{"compound": "Cl4PbRb2", "space_group": "C2/m", "method": "PBEsol", "E_form [eV per atom]": -1.64}